DFT results

Compound  Space group  Case  Functional  Lowest ω_opt(Γ) (< 0 if imaginary) [1/cm]
Y2MnRe3Al4C2  Fmmm  on the lattice of Y2MnFe3Al4C2  GGA-PBEsol  -34.95
Sc9Hf2Zr  Immm  -2.25% uniaxial strain along [010]  r²SCAN  73.05